Calculated properties

* Mn5B2As (I4/mcm, No. 140): r2SCAN average volume per atom 11 Å³/atom
* Ba8MgAu4 (C2/m, No. 12): r2SCAN average volume per atom 44 Å³/atom